First-principles data

| Compound | Symmetry | Case | Method | Remark | Theoretical widest gap in the density of states around EF [eV] | Theoretical HOMO-LUMO energy gap ΔEHL [eV] |
|---|---|---|---|---|---|---|
| TlGeI3 | Pnma | neutral germanium vacancy defect, 40-atom simulation cell | r²SCAN+SOC | - | 1.615 | 0.200 |
| MgGa2SnN4 | I-42m | V substituting for Sn, 1 in 4 | PBEsol | doubtful: the moment doesn't fit the electron count, so bands are partly filled on this k-mesh | 1.524 | 0.000 |
| NiCN2 (nickel carbodiimide) | Cmcm | oxygen atom occupying a nitrogen lattice site, 1 of 16 replaced | PBEsol | - | 0.264 | 0.000 |
| Cd3AgPS6 | Cc | neutral silver antisite on the phosphorus site, 44-atom simulation cell | r²SCAN0 | - | 2.076 | 1.168 |